a-InGaZnO₄ (6.9 OH/nm²), band of the symmetric Si-Cl stretch of Cl bonded to Si (mixed with the Si-Si stretch of Si bonded to three Cl and Si; the highest in wavenumber of 3 such; one mode per cell) at the reacting site before the step O-H* + O-Si(SiCl3)Cl2* → (O)2Si(SiCl3)Cl* + HCl (earlier: Si2Cl6 binds at O-H and loses Cl as HCl; SiCl3 = trichlorosilyl), 1.2 nm² per periodic cell by r2SCAN+rVV10 (remark: not checked against measurements; one small patch, and a learned potential made the glass) → IR intensity per cell from the dynamic dipole normal to the surface 4.1 km/mol
grain boundary diffusion of Zr along the Σ5 (310)[001] symmetric tilt grain boundary in fcc Cu by r2SCAN (remark: this method missed its lab check) → relative energy of substitutional Zr, referenced to the most stable Zr state there 0.00 eV, ΔE(Zr_Cu–V_Cu) vs. the lowest-energy Zr configuration there 0.49 eV, energy of interstitial or interstitialcy Zr above the most favourable Zr configuration there 0.24 eV
monoclinic ZrO₂ (P2₁/c), defect pair of an oxygen monovacancy and a titanium substitutional on zirconium (V_O–Ti_Zr), most favourable atomic arrangement for each defect charge by HSE06 (remark: the supercell may bias an open shell's anisotropy; not checked against measurements) → rate of change of formation energy with (001) in-plane biaxial tensile strain at charge 0 43 meV/%, dE_f/dε (uniaxial stress ∥ [100], tensile ε > 0, q = 0) 8 meV/%
interstitial O in amorphous In-Ga-Zn oxide (In:Ga:Zn = 4:2:3), at a site where it rests at charge 0 as a peroxide ion, with O bonded to In at 2.14 Å, In at 2.25 Å, In at 2.34 Å, and O bonded to In at 2.15 Å by HSE06 (remark: a learned potential made the glass; not checked against measurements, and a related check on crystals missed; a single hole may be bound too weakly; one site in one model; includes a lasting rearrangement of the glass) → correlation energy U -0.80 eV
GaP, defect pair of interstitial hydrogen and a phosphorus monovacancy (Hᵢ–V_P), charge +1, spin 1/2, about Cs symmetry, nucleus: Ga with 3 P at 2.34 to 2.37 Å, with the most spin by HSE06 (remark: this charge is never the stable one) → spin density integrated over the atom's Voronoi cell 0.331 electrons, net s-electron spin within the atom's projector augmented-wave sphere 0.077 electrons, atomic p spin population ρ_p (PAW sphere) 0.173 electrons, d-orbital spin population in the atom's PAW sphere 0.001 electrons
bare (110)-oriented NiAl surface, ordered monolayer of the thiol C12H26S (R-SH → RS* + ½ H2, R = dodecyl) by BEEF-vdW on rev-vdW-DF2 geometries (remark: this kind of calculation missed its lab check) → more stable of the coverages 3.46 and 4.33 by energy per molecule 3.46 molecules/nm²
BAs (F-43m) with Si on 6.25% of the As sites (2.3×10²¹ cm⁻³), periodic array of neutral dopants, at the undoped r2SCAN lattice, no spin-orbit coupling by TASK on r2SCAN geometries (remark: the same calculation in HSE06 missed its lab check) → calculated energy gap change due to doping, between the band edges of host character -0.087 eV
Al in place of one W atom in the top plane of the W(100) surface by RPBE on rescaled rev-vdW-DF2 geometries (remark: the same calculation in rev-vdW-DF2 missed its lab check on pure metals) → E_f(Al_W) with respect to solid Al and W -1.34 eV, E_seg (vs. equivalent site 4.6 Å deep, negative when this site is preferred) -1.81 eV
ZnO, interstitial magnesium (Mgᵢ), in the q = +2 charge state by HSE06 (remark: rough, as an atom is too loosely held to be harmonic) → spring constant for stretching between magnesium and the closest oxygen atom 7.7 eV/Å², Mg–O stretching force constant for the 2nd to 3rd nearest O atoms 1.7 eV/Å², k_stretch(Mg–O) for the 4th–5th nearest O 0.1 eV/Å², radial force constant k_r between Mg and each of its 2 nearest Zn neighbours 4.7 eV/Å², k_stretch(Mg–Zn) for the 3rd nearest Zn 4.6 eV/Å²
hexagonal TaB₂ (P6/mmm), interstitial fluorine (Fᵢ), minimum-energy position, CN = 1 (F–B), via dissociation of HF into dissolved F and free H₂ by RPBE on rescaled r2SCAN geometries (remark: not checked against measurements; the real crystal is probably full of vacancies, unlike this ideal one) → energy of solution ΔE_sol (ZPE not included) 6.39 eV, solution energy E_sol with r²SCAN ZPE 6.36 eV
beta-Si₃N₄, defect pair of interstitial hydrogen and a silicon-on-nitrogen antisite (Hᵢ–Si_N), at the N site with 3 Si neighbors (average distance 1.73 Å), spin moment 0 μB in the +2 charge state and 1 μB in the +1 charge state, with the +1 charge state in a metastable structure by HISS (remark: one charge is never the lowest (negative U); the pair isn't bound at some charges; such barriers missed their lab check, and real ones can be far lower) → activation barrier for capture of an electron at charge +2, Marcus model 0.53 eV, classical activation energy for hole capture at charge +1, from the CC diagram 1.08 eV, activation barrier for capture of a hole at charge +1, Marcus model 0.83 eV
the aqueous conversion of [Zr(C4H2O4)(OH)2(H2O)2] (distorted octahedral, singlet, ligand bound by 2 carboxyl O) to [Zr(C4H2O4)(OH)2(H2O)5] (square antiprismatic, singlet, ligand bound by 1 carboxyl O), balanced by liquid water; ligand, in any protonation state: maleate by PBE0-D3(BJ)/SMD//B3LYP-D4 with no outer waters (remark: not checked against measurements) → ΔG⦵ at 25 °C 52.7 kJ mol⁻¹
reaction Ru(Me-amd)(CO)* → Ru(CO)* + Me-amd* on Al/Ru-terminated RuAl(110), Me-amd: N,N'-dimethylacetamidinate by RPBE//rev-vdW-DF2 → activation energy from the adsorbed reactant 0.62 eV
(0001) surface of α-quartz SiO₂ with 9.7 geminal silanols per nm², after 9.7 OH/nm² have been substituted by F, one impact of a neutral 50 eV Ar atom, at normal incidence onto a 0 K slab, aimed 0.1 Å from the highest Si, flight line 0.91 Å from F (1.3 Å above the top) and 0.10 Å from Si (at the top), depth below the top host atom, heights above it negative by r2SCAN molecular dynamics (remark: one trajectory, not a mean) → projectile d_NN (t = 25.9 fs) 1.55 Å, projectile d_NN (t = 38 fs) 2.16 Å, projectile d_NN (t = 66.5 fs) 1.99 Å, projectile d_NN (t = 137.9 fs) 2.96 Å, projectile d_NN (t = 200.6 fs) 3.33 Å, projectile d_NN (t = 264.7 fs) 3.55 Å
gaseous NbO(OH)2, name: dihydroxooxoniobium by binary-encounter-Bethe (BEB) theory on G0W0 levels//ωB97X-D3(BJ) (remark: not checked against measurements) → peak electron-impact TICS 10.6 Å², electron kinetic energy at the ionisation cross-section peak (E_peak) 86 eV
SiGe (space group F-43m) doped with Zn to 1.5×10²¹ cm⁻³ (6.25% substitution of Si), atomically ordered alloy, neutral dopants on a regular lattice, r2SCAN cell of the dopant-free crystal, SOC off by LAK on r2SCAN geometries (remark: not checked against measurements; the band is ill-defined at some k-points; the mass is rough, as the band is strongly mixed) → doped-to-undoped band velocity ratio at the Fermi surface, corrected for supercell band folding 0.96
gas-phase conversion of GeCl₂(OH)₂ to GeCl(OH)₃ via protonolysis by H₂O with release of HCl by ωB97X-D3(BJ) → activation entropy at 298 K and 1 bar relative to the separated reactants on the singlet surface -172.5 J/(mol K), ΔZPE‡ (singlet, relative to separated reactants) 10.8 kJ mol⁻¹
ordered Hf₀.₅Zr₀.₅O₂ (Pc), defect pair of a tantalum substitutional on hafnium and a lanthanum substitutional on zirconium (Ta_Hf–La_Zr), polar orthorhombic phase, Hf and Zr in alternate (001) planes, charge -1, spin 1/2, about C1 symmetry, nucleus: Zr with 7 O at 2.04 to 2.26 Å, 3.45 Å from the atom with the most spin by PBEsol on HSE06 geometries (remark: hardly checked against measurements for such a metal; the isotropic part lacks core polarization) → axial hyperfine parameter b of ⁹¹Zr (defined by A∥ = a + 2b) -0.64 MHz
Ru_i in amorphous CaMgSi₂O₆, charge state +2, averaged over cells by r2SCAN+rVV10 on r2SCAN geometries (remark: not checked against measurements; a learned potential made the glass; a lower path may be missing) → overall barrier to travel 10 Å from the most stable position 2.63 eV
amorphous InGaZnO_x (In/Ga/Zn molar ratio 1/3/6), O atom (bonded to 2 Ga and 1 Zn; 3.90 Å from the defect) at interstitial H (charge -1; as H on metal; nearest metals In at 1.8 Å, Zn at 1.9 Å, Zn at 2.5 Å, Zn at 3.0 Å and Zn at 3.0 Å) by r2SCAN (remark: such values missed their lab check; a learned potential made the glass; usually not the lowest form at this charge) → C_Q(¹⁷O) 4.68 MHz, EFG tensor asymmetry 0.59
bare monoclinic HfO2(-111), Co atom (bonded to 5 C and Co; one of 2 alike) of intact adsorbed dicobalt hexacarbonyl tert-butylacetylene, coverage 0.76 per nm² by PBEsol ΔSCF on r2SCAN+rVV10 geometries (remark: its lab check passed, but had no case like this; its calibration, in a metal, may not carry over; at best metastable, as a reacted form is lower; less sure for a transition metal in a compound) → Co 2p3/2 binding energy (referenced to the vacuum level of the adsorbate-free surface, calibrated to one measured line) 785.55 eV
amorphous Ga-Zn mixed oxide with a molar Ga-to-Zn ratio of 2:1, O atom (bonded to 2 Ga and 2 Zn at 1.87 to 2.14 Å), no defects, quench #7 by r2SCAN with semicore states (remark: such values missed their lab check; a learned potential made the glass) → C_Q(¹⁷O) 2.61 MHz
AlN with dual cation substitution by Ga (4.17%) and Lu (4.17%) in the layered-hexagonal (h-BN-type) phase, layers held planar, zero external stress, random alloy modelled by one Al₄₄Ga₂Lu₂N₄₈ SQS by LDA (remark: not checked against measurements) → energy above the wurtzite phase 189.4 meV per formula unit
B_i in a-HfO₂/a-SiO₂ between TiN(001) electrodes (+1.7 O/nm²), 1.5 Å from the electrode's outer plane at interface 1 (with the amorphous HfO2), 8.6×10¹³ per cm² by r2SCAN (remark: one site in one model) → Bader electrons gained by the electrode from the defect 1.68, d_min of the B atom (bond to O) 1.410 Å, charge state of the B atom by Bader charge partitioning 2.33 e